triclinic ordered HgI₂Br₀.₅Cl₀.₅ in P1, #1; SCAN+rVV10; alloy formation enthalpy from the P1 parent compounds HgI₂Cl and HgI₂Br 1.296 meV/atom